DFT results

[DFT (PBEsol)] WSi2 (C11b), (112)[1-10] symmetric tilt GB, Ru on Si site, one solute atom per 0.82 nm² (remark: not checked against measurements; the solute relaxes over 1 Å off that site): solute binding energy at the most stable site relative to a substitutional site in bulk WSi2, negative if bound = -2.21 eV
[RPBE] substitutional S on Si sites at the WSi2(110)/TiN(111) interface (tetragonal WSi2, Ti-terminated TiN), one solute atom per 0.71 nm², matched at 4:9 surface cells, rotated by 0.2°, TiN strained by 1.2% and 0.4% (remark: not checked against measurements; an idealized interface, with no sites tried inside the TiN): solute binding energy at the most stable site relative to a substitutional site in bulk WSi2, negative if bound = -1.48 eV